DFT results

Task: estimate the r2SCAN+rVV10 result for a surface Ge atom (bonded to 3 Ge, and to F of the adsorbate; 0.5 Å below the adsorbate-free surface's top heavy atom; one of 2 alike) beside reacted F2 (split into 2 × F (on Ge)) on bare Ge(100), with buckled dimers (p(2×2)) (coverage 0.78 per nm²) (remark: other products may be lower).
Answer: shortest bond length Ge-Ge 2.46 Å, longest bond length Ge-Ge 2.53 Å and bond length Ge-F (to the adsorbate) 1.76 Å

Q: What does r2SCAN with a full core hole give for the O atom (of those within 4 Å) whose 1s level changes most at an O vacancy (charge 0) in low-density amorphous InGaZnO4 (5.24 g/cm³) (remark: such values missed their lab check; a learned potential made the glass; some sites include a lasting rearrangement of the glass)?
A: The onset of the O K-edge absorption (where the cross-section reaches 0.25 Mb, with 1 eV broadening, calibrated to ZnO's measured peak, mean over 17 sites) is 531.80 eV, the onset of the O K-edge absorption (where the cross-section reaches 0.25 Mb, with 1 eV broadening, calibrated to ZnO's measured peak, lowest of 17 sites) is 530.51 eV, the onset of the O K-edge absorption (where the cross-section reaches 0.25 Mb, with 1 eV broadening, calibrated to ZnO's measured peak, highest of 17 sites) is 532.40 eV, the scatter (1σ) of the onset of the O K-edge absorption (over 17 sites) is 0.54 eV, the onset of the O K-edge absorption (where the cross-section reaches 0.25 Mb, with 1 eV broadening, calibrated to ZnO's measured peak, mean over the 4 sites where it's bonded to 1 In and 2 Ga) is 531.96 eV and the onset of the O K-edge absorption (where the cross-section reaches 0.25 Mb, with 1 eV broadening, calibrated to ZnO's measured peak, mean over the 3 sites where it's bonded to 1 In, 1 Ga and 1 Zn) is 531.64 eV.

Q: What does B2GP-PLYP-D3(BJ)//ωB97X-D3(BJ) give for the gas-phase reaction e + SnI3 → SnI2⁺ + I + 2e with rearrangement of the fragment ion (remark: not checked against measurements)?
A: The thermochemical threshold energy at 0 K is 9.68 eV.

Task: estimate the r2SCAN-D4//ωB97X-D3(BJ) result for the gas-phase ion-pair formation e⁻ + CF3COMe → CF3⁻ + CH3CO⁺ + e⁻ (parent molecule: 1,1,1-trifluoroacetone) (remark: not checked against measurements).
Answer: thermochemical threshold energy at 0 K 8.87 eV

Q: What does LDA give for wurtzite-structure AlN with 16.7% of its cation sites occupied by B ((0001) film, in-plane biaxial strain 0%, a single quasi-random Al40B8N48 configuration) (remark: not checked against measurements)?
A: The lattice constant a is 3.002 Å and the lattice constant c is 4.811 Å.

Task: estimate the CCSD(T)//ωB97X-D3(BJ) result for electron-impact cracking of CBr3I gas to CBr2I⁺ + Br + 2e⁻.
Answer: thermochemical threshold energy at 0 K 9.91 eV

Q: What does rev-vdW-DF2//r2SCAN+rVV10 give for H2O(ads) on Si0.5Ge0.5(100)-(2×1)-H, with two H per dimer, one on each atom (undissociated, 0.82 molecules/nm²) (remark: not checked against measurements; one random arrangement of the alloy)?
A: The adsorption energy (negative if bound) is -0.22 eV.

Q: What does harmonic transition-state theory on optB88-vdW//rev-vdW-DF2 give for the reaction Ti(N(CH3)2)2Cl2* → Ti(CH3NCH2)(N(CH3)2)Cl2* + H* on Al-terminated γ-TiAl(110) (remark: the same calculation in rev-vdW-DF2 missed its lab check on barriers)?
A: The log10 of the forward rate constant in s⁻¹ (200 °C) is 0.0, the log10 of the forward rate constant in s⁻¹ (300 °C) is 2.3, the log10 of the forward rate constant in s⁻¹ (400 °C) is 4.0, the log10 of the backward rate constant in s⁻¹ (300 °C, per site at unit coverages) is 1.4 and the log10 of the reaction probability per collision from the gas (300 °C) is 0.0.

Task: estimate the rev-vdW-DF2 result for an adlayer of AlCl on Pt(111) (1.29 nm² cell).
Answer: work function (12.4 per nm²) 4.52 eV and mean Bader charge per adsorbate (12.4 per nm²) 1.29 e

Q: What does ωB97M-V/SMD//B3LYP-D4 with 12 explicit outer waters plus a DLPNO-CCSD(T) correction found without them give for [Hg(H2O)6]²⁺(aq) + NH2OH(aq) ⇌ [Hg(NH2OH)(H2O)5]²⁺(aq) + H2O (ligand, in any protonation state: hydroxylamine) (remark: the same calculation in ωB97M-V/SMD missed its lab check; the method's mean absolute error on like measurements is 2.3 log units)?
A: The log10 of the binding constant at 25 °C is 6.8.

Task: estimate the ωB97M-V//ωB97X-D3(BJ) result for the gas-phase dissociation GeH2(iBu)⁻ → GeH2⁻ + iBu (remark: not checked against measurements).
Answer: dissociation energy at 0 K 2.50 eV

Task: estimate the r2SCAN+rVV10 result for wurtzite Al0.75Sc0.25N:Zn (12.5% of cation sites) with compensating N vacancies (4.17% of N sites) (stress-free, Al30Sc12Zn6N46 SQS supercell, one configuration) (remark: this method missed its lab check).
Answer: electromechanical coupling kt² 18.3 %

Task: estimate the r2SCAN-D4/SMD//B3LYP-D4 result for the aqueous cleavage of the Si-Si bond of Si(OSiH3)(SiH3)(OH)-SiH3 (a cluster model of silicon with oxygen) by water (associative reaction in pure water with 3 more waters included explicitly) (remark: this method missed its lab check).
Answer: Gibbs energy barrier at 25 °C (largest rise from the reactants or any minimum reached first) 77.5 kJ/mol and log10 of the Eyring rate per bond in s⁻¹ (25 °C, in pure water) -0.8

Task: estimate the transition-state theory on r2SCAN+rVV10 result for the reaction Mo(CO)5* + H2 → Mo(CO)5(H2) (which leaves the surface) on amorphous WO3 with 4.1 OH per nm² (a model of tungsten's native oxide), carrying the product of Mo(CO)6 → Mo(CO)5* + CO (1.46 nm² periodic slab, gas held at 10 Pa) (remark: not checked against measurements; one patch of a glass that a learned potential made; the precursor's own reaction is doubtful).
Answer: Arrhenius activation energy of the reaction from the adsorbed state (250 °C) 0.58 eV, log10 of the prefactor of the reaction from the adsorbed state in s⁻¹ (250 °C) 11.7, log10 of the rate constant of the reaction from the adsorbed state in s⁻¹ (250 °C) 6.1, log10 of the reverse rate constant in s⁻¹ (250 °C) 9.2 and log10 of the reaction probability per collision (250 °C) -6.6

Q: What does r2SCAN-D4//ωB97X-D3(BJ) give for electron-induced heterolytic cleavage of gas-phase Zr(SH) into the Zr cation and the SH anion (remark: not checked against measurements; a ground state's spin is unsure; an atom's spin-orbit lowering may be too small; the neutral has a lower form)?
A: The thermochemical threshold energy at 0 K is 8.03 eV.

Task: estimate the RPBE//r2SCAN+rVV10 result for the reaction Hf* + N2H4(g) → Hf(N2H4)* at a top Hf atom (originally bonded to 4 O and 3 Cl) on chlorinated m-HfO2(-111) with 9.2 Cl/nm² (simulation cell with a 1.31 nm² cross-section parallel to the surface) (remark: not checked against measurements; includes the strain of a crowded layer; may include a rearrangement of the surface).
Answer: reaction energy of the ligand's uptake -3.37 eV

Q: What does r2SCAN+rVV10 give for the reaction Hf(NEtMe)4 → Hf(NEtMe)3* + NEtMe* (Hf(NEtMe)4 = tetrakis(ethylmethylamido)hafnium) on bare TiN(100) (1.16 nm² cell) (remark: crowded by its periodic images)?
A: The Bader charge of the reacting Hf atom at the transition state is 2.26 e and the Bader charge of the reacting N atom at the transition state is -1.19 e.

Q: What does scalar-relativistic PBE0 give for an isolated He⁰–Bi⁰ atom pair (lowest electronic state found, classical scattering, repulsive part of the potential, vs. center-of-mass energy) (remark: not checked against measurements)?
A: The momentum-transfer cross section (at 100 eV) is 2.02 Å², the momentum-transfer cross section (at 300 eV) is 1.03 Å², the momentum-transfer cross section (at 1000 eV) is 0.436 Å² and the momentum-transfer cross section (at 3000 eV) is 0.172 Å².

Q: What does r2SCAN+rVV10 give for the reaction Y-O + HF → Y-F + H-O of one molecule with one Y-O bond in glassy Y2O3 (one representative scissile bond (2.19 Å), attacked Y centre bound to 6 O, leaving-group O bound to 4 Y at 107°, 110° and 133° to the scissile bond) (remark: this method missed its lab check on reaction energies; a learned potential made the glass; other bonds change too; the search is unsure in glasses with a metal; the molecule falls apart with no barrier; the attacked bond doesn't fully break)?
A: The reaction energy (from the free gas and the empty glass, negative if favourable) is -1.35 eV.

Task: estimate the r2SCAN+rVV10 result for Si(NCO)4 adsorbed on a-SiO2 with a surface OH coverage of 4.1 per nm² (cell footprint 1.45 nm²) (remark: one patch of a glass that a learned potential made; the reference surface relaxed to a lower form; the slab has a lower form).
Answer: change in the cell's dipole moment on adsorption (positive if its positive end points outward) -0.13 e Å, zero-point correction to the adsorption energy 0.06 eV and harmonic entropy of adsorption (250 °C, 1 bar) -227 J/(mol K)

Q: What does LAK on r2SCAN geometries give for an O atom (neighbours Ga at 1.85 Å (which has 4 O), Ga at 1.85 Å (3 O), Zn at 1.96 Å (4 O); 3.36 Å from the defect) at an O vacancy (charge +1; the missing O was bonded to 3 Ga; nearest metals Ga at 1.8 Å, Ga at 2.0 Å, Ga at 2.1 Å, Zn at 3.3 Å and Zn at 3.6 Å) in amorphous Ga-Zn-O with Ga:Zn = 1:1 (remark: not checked against measurements; a learned potential made the glass; this form is never the stable one in HSE06)?
A: The isotropic ¹⁷O hyperfine coupling is -69.5 MHz, the principal ¹⁷O hyperfine value (smallest in size) is -56.8 MHz, the principal ¹⁷O hyperfine value (middle in size) is -57.0 MHz and the principal ¹⁷O hyperfine value (largest in size) is -94.8 MHz.

Task: estimate the LAK + Boltzmann transport with a constant relaxation time result for W5Si3 in I4/mcm (r2SCAN structure) (remark: the same calculation in r2SCAN missed its lab check on Hall coefficients for a constant mean free path; a component's sign depends on the scattering that is assumed).
Answer: ordinary weak-field Hall coefficient at 295 K (negative if electron-like) (field along a) -2.62 ×10⁻¹⁰ m³/C, ordinary weak-field Hall coefficient at 295 K (negative if electron-like) (field along c) 1.38 ×10⁻¹⁰ m³/C and ordinary weak-field Hall coefficient at 295 K (negative if electron-like) (averaged over directions) -1.28 ×10⁻¹⁰ m³/C

Task: estimate the HSE06 result for aluminum diboride in P6/mmm, No. 191 (remark: not checked against measurements).
Answer: product ρλ of resistivity and mean free path (constant mean free path, along a) 11.0 ×10⁻¹⁶ Ω m², product ρλ of resistivity and mean free path (constant mean free path, along c) 6.95 ×10⁻¹⁶ Ω m² and product ρλ of resistivity and mean free path (constant mean free path, averaged over directions) 9.21 ×10⁻¹⁶ Ω m²

Task: estimate the harmonic transition-state theory on RPBE//rev-vdW-DF2 result for the reaction C2* → 2 C* on Si-terminated NiSi2(111) (remark: the surface itself rearranges; a much lower path may exist).
Answer: log10 of the forward rate constant in s⁻¹ (200 °C) -18.3, log10 of the forward rate constant in s⁻¹ (300 °C) -12.9, log10 of the forward rate constant in s⁻¹ (400 °C) -9.1 and log10 of the backward rate constant in s⁻¹ (300 °C, per site at unit coverages) 1.6